First-principles data

Task: estimate the PBE0-D3(BJ)/SMD//B3LYP-D4 result for the aqueous cleavage of the Si-O bond of Si(OH)F2-OSi(OH)3 (a cluster model of SiO2) by acid hydrolysis with H3O⁺ (3 further explicit waters, etchant at 1 mol/L, associative path) (remark: this method missed its lab check; probably too high, as the hydronium must stay beside the bond).
Answer: Gibbs energy of the third intermediate relative to the separated reactants (adduct, 25 °C) 59.3 kJ/mol, Gibbs energy of the fourth transition state relative to the separated reactants (Si-O breaks, 25 °C) 69.7 kJ/mol and Gibbs energy of the product complex relative to the separated reactants (25 °C) 37.0 kJ/mol

Q: What does ωB97M-V/SMD//B3LYP-D4 give for the aqueous cleavage of the Si-N bond of Si(OH)3-NHBH2 (a cluster model of SiBN) by acid hydrolysis with H3O⁺ (3 further explicit waters, etchant at 1 mol/L, associative path) (remark: this method missed its lab check; the change with temperature is unreliable; probably too high, as the hydronium must stay beside the bond; ωB97M-V's Si-N barriers are far below those from measured etch rates)?
A: The Gibbs energy barrier at 80 °C (largest rise from the reactants or any minimum reached first) is 100.6 kJ/mol, the log10 of the Eyring rate per bond in s⁻¹ (80 °C, 1 mol/L of etchant) is -2.0, the Gibbs energy barrier at 160 °C (largest rise from the reactants or any minimum reached first) is 114.1 kJ/mol and the log10 of the Eyring rate per bond in s⁻¹ (160 °C, 1 mol/L of etchant) is -0.8.

Q: What does B2GP-PLYP-D3(BJ)//ωB97X-D3(BJ) give for the gas-phase DEA reaction H₂SO₄ + e⁻ → HOSO₃⁻ + H (parent molecule: sulfuric acid) (remark: not checked against measurements)?
A: The thermochemical threshold energy at 0 K is -0.18 eV.

Task: estimate the DD-r2SCAN result for the Al_Hf–F_O complex in HZO (space group #7) (atomically ordered alloy, global-minimum geometry for each charge state q) (remark: not checked against measurements).
Answer: relaxation volume (charge 0) -2.0 Å³, slope of the formation energy with tensile biaxial strain in the (001) plane (charge 0) 46 meV/% and slope of the formation energy with tensile strain under uniaxial stress along [100] (charge 0) -23 meV/%

Task: estimate the r2SCAN-D4//ωB97X-D3(BJ) result for gaseous Ir(SiH2Cl)Cl2 (remark: the singlet is spin-contaminated, so the true gap may be twice this; strong spin-orbit coupling is left out).
Answer: energy of the singlet relative to the triplet 22.6 kJ/mol

Q: What does CCSD(T)//ωB97X-D3(BJ) give for the gas-phase ion-pair formation e⁻ + ZnMe(OH) → ZnMe⁺ + OH⁻ + e⁻ (remark: not checked against measurements)?
A: The thermochemical threshold energy at 0 K is 9.96 eV.

Q: What does scalar-relativistic r2SCAN give for an isolated pair of neutral In and Lu atoms (lowest electronic state found)?
A: The highest occupied orbital energy (2.6 Å apart) is -4.08 eV.

Q: What does r2SCAN on r2SCAN+rVV10 geometries give for a freestanding (112)-oriented tetragonal ZrO₂ (P42/nmc) thin film with a thickness of 8 cation layers (hkl for a 3.6 × 3.6 × 5.2 Å cell, ε_biax = +3%, bare) (remark: not checked against measurements; it may have no barrier to the lower form; only metastable)?
A: The surface energy (mean of both faces, relative to the equally strained crystal) is 1.60 J/m2, the energy relative to the bulk monoclinic (P21/c) phase without strain is 608.3 meV per cation and the magnitude of the difference between its faces' vacuum levels is 0.01 eV.

Task: estimate the transition-state theory on optB88-vdW//r2SCAN+rVV10 result for the reaction O-H* + HfCp(NMe2)3 → O-Hf(C5H5)(NMe2)2* + HNMe2 (HfCp(NMe2)3 = (cyclopentadienyl)tris(dimethylamido)hafnium) on amorphous Ta₂O₅ surface with an OH density of 4.7 nm⁻² (1.27 nm² surface unit cell, gas-phase pressure of 10 Pa) (remark: not checked against measurements; an upper limit; one patch of a glass that a learned potential made; the slab has a lower form).
Answer: Arrhenius activation energy of desorption of the gaseous product (250 °C) 0.84 eV and log10 of the rate constant of desorption of the gaseous product in s⁻¹ (250 °C) 10.7

Q: What does ωB97X-D3(BJ) give for gaseous HfClBr2 (name: dibromochlorohafnium)?
A: The Hf-Cl distance is 2.322 Å, the Hf-Br distance (center to ligand) is 2.469 Å, the Br-Hf-Br angle is 121 degrees and the Br-Hf-Cl angle is 120 degrees.

Task: estimate the r2SCAN on r2SCAN+rVV10 geometries result for a freestanding HfO₂ membrane with (001) faces and 12 cation layers, derived from the polar oIII polymorph (Pca2_1) (polarization along c, 1 OH⁻ adsorbed on the positive surface and 1 H⁺ on the negative surface per 26 Å² cell) (remark: not checked against measurements; sensitive to the arrangement of H).
Answer: vacuum level at the polarization's positive face minus that at its negative face 0.63 eV

Q: What does r2SCAN-D4//PBE0-D3(BJ) give for the gas-phase reaction Si(NEtMe)4 + HF → SiF(NEtMe)3 + HNEtMe (remark: not checked against measurements)?
A: The reaction enthalpy at 298 K is -98.9 kJ/mol.

Task: estimate the transition-state theory on rev-vdW-DF2//r2SCAN+rVV10 result for the reaction [C4H9O3P]H* + Ru(EtCp)2 → [C4H9O3P]Ru(EtCp)* + EtCpH (Ru(EtCp)2 = bis(ethylcyclopentadienyl)ruthenium) at a full inhibitor layer of butylphosphonic acid (bound by BuPO3H2 + OH* → PC4H10O3* + H2O; 3.4 per nm²) on amorphous SiO₂ surface with an OH density of 4.1 nm⁻² (1.45 nm² surface unit cell, gas-phase pressure of 10 Pa) (remark: not checked against measurements; an upper limit; from a constrained structure, not a true saddle; one patch of a glass that a learned potential made; the slab has a lower form; with estimated vibrations).
Answer: Arrhenius activation energy of the reaction from the adsorbed state (250 °C) 3.01 eV, log10 of the rate constant of the reaction from the adsorbed state in s⁻¹ (250 °C) -17.9, log10 of the reverse rate constant in s⁻¹ (250 °C) 1.3 and log10 of the reaction probability per collision (250 °C) -30.4

Task: estimate the harmonic transition-state theory on rev-vdW-DF2 result for the splitting of CH₂OH* into CH₂* and OH* on the tetragonal MoSi₂(112) surface with silicon as the outermost layer (remark: this method missed its lab check on barriers).
Answer: log10 of the forward rate constant in s⁻¹ (200 °C) 3.2, log10 of the forward rate constant in s⁻¹ (300 °C) 4.8, log10 of the forward rate constant in s⁻¹ (400 °C) 5.9 and log10 of the backward rate constant in s⁻¹ (300 °C, per site at unit coverages) -7.3

Task: estimate the r2SCAN+rVV10 result for a surface Si atom (bonded to 3 Si, and to O of the adsorbate; level with the adsorbate-free surface's top heavy atom) beside reacted HCHO (turned into CH3O (with H from the slab, on Si)) on Si(100)-(2×1), with one H on each dimer atom (coverage 0.85 per nm²) (remark: other products may be lower).
Answer: shortest bond length Si-Si 2.37 Å, longest bond length Si-Si 2.40 Å and bond length Si-O (to the adsorbate) 1.65 Å

Q: What does DFT (LDA) give for cubic zinc-blende AlN with 8.33% of the cations substituted by Er (cell and ions relaxed to zero stress, single Al₄₄Er₄N₄₈ SQS cell) (remark: not checked against measurements)?
A: The lattice constant a is 4.407 Å.

Task: estimate the DFT-PBEsol result for rutile TiO2 ((111) film at -3% biaxial strain, space group Cm) (remark: not checked against measurements).
Answer: calculated band gap 1.94 eV

Q: What does harmonic transition-state theory on RPBE//rev-vdW-DF2 give for SiHOC(CH₃)(CHC(CH₃)(O))(ads) → SiOC(CH₃)(CHC(CH₃)(O))(ads) + H(ads) on NiSi(111) (Ni/Si-terminated) (remark: the surface itself rearranges; the saddle has no imaginary mode on a rigid slab; the saddle is mainly another motion than the bond's breaking)?
A: The log10 of the backward rate constant in s⁻¹ (300 °C, per site at unit coverages) is 0.0.

Q: What does DFT-PBEsol give for monoclinic cobalt diantimonide (space group #14) (r2SCAN-optimized geometry with lattice parameters b < a < c)?
A: The product ρλ of resistivity and mean free path (constant mean free path, from the conductivity's mean over directions) is 94.0 ×10⁻¹⁶ Ω m².

Q: What does ωB97M-V//r2SCAN+rVV10 with a CCSD(T) cluster correction give for the reaction Ge2H6(g) + H* → GeH3* + GeH4(g) (exchange with a surface group; the molecule's Ge atom gives one of its own H atoms to the leaving group, and takes the surface's) at a surface Si atom on H-covered Si0.5Ge0.5(001)-2×1, strained to the lattice of Si (−2.0%) (2.36 nm² cell) (remark: not checked against measurements; one random arrangement of the alloy)?
A: The adsorption energy before reaction (negative if bound) is -0.48 eV, the reaction energy (from the separated reactants to the separated products) is -0.18 eV, the reaction energy (from the separated reactants to the adsorbed products, before desorption) is -0.39 eV and the desorption energy of the gaseous product is 0.21 eV.

Task: estimate the r2SCAN+rVV10 result for the reaction CoCp(CO)2 → C7H4CoO2* + H* (by C-H scission; CoCp(CO)2 = dicarbonyl(cyclopentadienyl)cobalt) on clean W(110) (A = 1.13 nm² per cell).
Answer: Bader charge of the reacting W atom at the transition state 0.27 e, Bader charge of the reacting C atom at the transition state -0.34 e and Bader charge of the reacting H atom at the transition state -0.09 e

Task: estimate the PBEsol ΔSCF on r2SCAN+rVV10 geometries result for an O atom (in CO; bonded to C; accepting an H bond from N) of reacted CO (turned into CH2NO (with NH2 from the slab, on Si)) on (0001) surface of β-Si₃N₄ with NH₂ and NH coverages of 6.0 and 6.0 nm⁻² (adsorbate coverage of 0.67 per nm²) (remark: not checked against measurements; other products may be lower; less sure, as electrons probably drifted into a level that the hole pulls down).
Answer: core-level O 1s binding-energy shift (relative to O bonded to C in gaseous CO) -7.85 eV

Q: What does DFT-r2SCAN give for Mg_Ga at the As core of the 30° Shockley partial dislocation in gallium(III) arsenide (space group #216) (Burgers vector 1/6⟨112⟩, line along ⟨110⟩, glide plane (111), core structure: glide set, with its core atoms paired along the line, one defect per 16.0 Å of line) (remark: this method missed its lab check in Si; includes the potential of a charged line, which depends on the cell)?
A: The binding energy to the dislocation (positive if they attract, Fermi level 0.1 eV above the valence band) is 0.56 eV and the binding energy to the dislocation (positive if they attract, Fermi level 0.65 eV above the valence band) is 0.56 eV.

Q: What does ωB97X-D3(BJ) give for gaseous Te(tBu)2⁻ (doublet, in loosely held pieces, anion of: bis(tert-butyl)tellurium)?
A: The shortest Te-C distance is 2.183 Å.

Q: What does optB88-vdW//rev-vdW-DF2 give for the reaction AlCpCl2* → AlCpCl* + Cl* on Al/Ir-terminated IrAl(110) (remark: the same calculation in rev-vdW-DF2 missed its lab check; the saddle has no imaginary mode on a rigid slab)?
A: The activation barrier from the adsorbed reactant is 0.40 eV and the energy of the transition state relative to the gas-phase reactant is -2.52 eV.

Q: What does LAK ΔSCF on r2SCAN geometries give for an O atom (neighbours Ga at 1.86 Å (which has 5 O), Ga at 1.90 Å (5 O), Ga at 1.91 Å (4 O)) in amorphous Ga2O3 (defect-free, quenched sample 1) (remark: not checked against measurements; a learned potential made the glass)?
A: The core-level O 1s binding-energy shift (relative to its element's mean in the defect-free film) is -0.10 eV.

Task: estimate the DFT-PBEsol result for intermetallic SrAu₂Al₂ (space group #129) (DFT-r2SCAN optimised crystal structure).
Answer: ballistic conductance per area (across the (001) plane) 0.294 ×10¹⁵ S/m², ballistic conductance per area (across the (100) plane) 0.635 ×10¹⁵ S/m², ballistic conductance per area (across the (110) plane) 0.605 ×10¹⁵ S/m², ballistic conductance per area (across the (101) plane) 0.608 ×10¹⁵ S/m² and ballistic conductance per area (across the (111) plane) 0.592 ×10¹⁵ S/m²

Q: What does PBE0-D3(BJ)//ωB97X-D3(BJ) give for gaseous BF(NH2)2 (name: diaminofluoroborane)?
A: The vertical ionization energy is 9.55 eV.

Q: What does optB88-vdW//rev-vdW-DF2 give for the reaction Al(CH3CH(CH2)CH3)3* + Ti(N(CH3)2)2Cl2* → Al(CH3CH(CH2)CH3)3Cl* + Ti(N(CH3)2)2Cl* on Al-terminated γ-TiAl(110) (remark: this method puts whole depositions too far uphill)?
A: The reaction energy (each species adsorbed separately) is -0.11 eV.

Task: estimate the LAK on r2SCAN geometries result for an O atom (bonded to 2 In and 2 Zn; 2.80 Å from the defect) at interstitial H (charge -1; as H on metal; nearest metals Zn at 1.7 Å, Zn at 1.8 Å, In at 2.4 Å, In at 3.2 Å and Ga at 3.2 Å) in amorphous indium gallium zinc oxide with an atomic ratio of In:Ga:Zn = 4:2:3 (remark: such values missed their lab check; a learned potential made the glass; usually not the lowest form at this charge; includes a lasting rearrangement of the glass).
Answer: quadrupole coupling C_Q of ¹⁷O 2.60 MHz

Q: What does DFT-HSE06 give for intermetallic YPdAl (space group #62) (r2SCAN-optimized geometry with lattice parameters b < a < c)?
A: The ballistic conductance per area (across the (111) plane) is 0.403 ×10¹⁵ S/m².

Q: What does r2SCAN+rVV10//rev-vdW-DF2 give for the dissociation of adsorbed CHCHCHCHCO into adsorbed CCHCHCHCO and H on Co(0001) (remark: the same calculation in rev-vdW-DF2 missed its lab check)?
A: The activation barrier from the adsorbed reactant is 0.56 eV.